| crystal | symmetry | case | theory | remark | cleavage energy [J/m2] |
|---|---|---|---|---|---|
| Cl2Zn | #166 | sheet, 4 layers | RPBE+D3+U | - | 0.19 |
| Te2Zr | #164 | sheet, 2 layers | PBE+D3(BJ) | - | 0.61 |
| HfSSe | #11 | sheet, 2 layers | r2SCAN+D3(BJ) | - | 0.33 |
| Bi4S3Te3 | #8 | sheet, 2 layers | PBE+D3(BJ) | - | 0.48 |
| C | R-3m | sheet, 2 layers | LDA | - | 0.17 |
| In2S3Sb2Te3 | #8 | sheet, 2 layers | PET-OMat-S+D3(BJ) (machine-learned potential) | - | 0.35 |
| Hf2Se8TaZr | #12 | sheet, 1 layer | PBE+D3(BJ) | - | 0.48 |
| PtSeTe | #156 | sheet, 1 layer | PBE+D3(BJ) | - | 0.86 |
| Bi2Sb4Se3Te6 | C2/m | sheet, 2 layers | PBE+D3(BJ) | - | 0.44 |
| 1T-Se2Sn | - | sheet, 2 layers | PBE+D3(BJ) | - | 0.37 |
| α-Cl3Ti | - | sheet, 1 layer | PBE+D3(BJ) | - | 0.23 |
| SSe7W4 | #160 | sheet, 2 layers | PBE+D3(BJ) | - | 0.59 |
| S3Ti | #11 | sheet, 2 layers | MACE-MPA-0+D3(BJ) (machine-learned potential) | doubtful | 0.60 |
| CuO2Sn | #99 | sheet, 2 layers | rev-vdW-DF2 | - | 0.27 |
| S2W | #194 | sheet, 5 layers | PBE+D3(BJ) | - | 0.59 |
| NbSSe | #160 | sheet, 4 layers | PBE+D3(BJ) | - | 0.62 |
| CaH2O2 | #164 | sheet, 1 layer | vdW-DF-cx | - | 0.54 |
| BiSbTe3 | #10 | sheet, 1 layer | MACE-MPA-0 (machine-learned potential) | doubtful: it includes the strain energy of another functional's geometry | 0.04 |
| alpha-SeSn | - | sheet, 4 layers | rev-vdW-DF2 | - | 0.46 |
| Hf2S6Sn | #12 | sheet, 2 layers | r2SCAN+D3(BJ) | - | 0.32 |
| ClZr | #166 | sheet, 3 layers | LDA | - | 0.20 |
| Ge2SSe | #26 | sheet, 3 layers | rev-vdW-DF2 | - | 0.48 |
| BrClN2Ti2 | #25 | sheet, 2 layers | PET-MAD-S 1.6+D3(BJ) (machine-learned potential) | - | 0.29 |
| CdZnBr4 | C2/m | sheet, 1 layer | PBE+D3(BJ) | - | 0.21 |